## rhombohedral Hf2GeSn in R3m, rhombohedral
PET-OMat-S (machine-learned potential) results
lowest optical phonon at the zone centre (negative if imaginary): 80.89 cm⁻¹

## trigonal InAl7N8 in P3m1, trigonal, constrained to the GaAl7N8 lattice
MS2 results
hole mass (harmonic mean over directions): 0.829 m_e

## SnGeO4 in Cmmm, +2% uniaxial strain along [001]
HSE06@PBE results
calculated smallest direct gap: 2.217 eV

## orthorhombic PtNiSi2 in Pmn21, orthorhombic
GGA-PBEsol results
lattice constant a: 3.497 Å
lattice constant b: 5.341 Å
lattice constant c: 5.759 Å
density: 9.570 g/cm³
mean distance to the nearest neighbour: 2.345 Å
shortest distance from Si to its first shell of neighbours: 2.342 Å

## TiNiGeSi in Pmn21
GGA-PBEsol results
density of states within about 0.2 eV of the Fermi level: 0.331 states/eV per atom

## rhombohedral LaBiFe2O6 in R3, rhombohedral, (0001)-plane biaxial strain: -2%
GGA-PBE results
largest spin moment on one atom: 3.666 μB
mean in-plane stress, positive in tension: -6.164 GPa

## trigonal TiSSe in P-3m1, trigonal, +2% uniaxial deformation along [1-100]
GFN1-xTB (tight binding) results
remark: doubtful: it relaxed to a cell whose proportions differ from the given one's by over 8%
density of states within about 0.2 eV of the Fermi level: 0.631 states/eV per atom
energy relative to the unstrained cell: 2.335 meV/atom
uniaxial stress, positive in tension: 1.683 GPa

## cubic In4Se3S in Pm-3m, cubic
PET-OMat-S (machine-learned potential) results
lowest optical phonon at the zone centre (negative if imaginary): 11.10 cm⁻¹

## Hf2ZrS6 in P-3m1, +0.75% uniaxial strain along [1-100]
PBE+D3(BJ) results
lattice constant a: 3.635 Å
lattice constant c: 17.23 Å
density: 5.417 g/cm³
mean distance to the nearest neighbour: 2.546 Å
shortest distance from S to its first shell of neighbours: 2.543 Å
longest distance from S to its first shell of neighbours: 2.559 Å

## L12 MnPt3 in Pm-3m, cubic
SevenNet-0 (machine-learned potential) results
shear modulus (Hill average): 42.59 GPa
Young's modulus (Hill average): 120.1 GPa
elastic constant C11: 265.2 GPa
elastic constant C12: 200.9 GPa
elastic constant C44: 51.44 GPa
Poisson's ratio (Hill average): 0.410

## hexagonal TaTiN2 in P-6m2, hexagonal
DFT-LDA results
density of states within about 0.4 eV of the Fermi level: 0.582 states/eV per atom
largest spin moment on one atom: 0.000 μB

## Ti2SiGe in Pmmm, +0.8% uniaxial strain along [100]
GGA-PBEsol results
lattice constant a: 3.655 Å
lattice constant b: 3.765 Å
lattice constant c: 4.321 Å
density: 5.486 g/cm³
mean distance to the nearest neighbour: 2.624 Å
shortest distance from Ti to its first shell of neighbours: 2.624 Å